Task: estimate the PBE result for PbLaScO4 (I4mm) (+3% uniaxial strain along [001]).
Answer: average electron effective mass 0.42 m0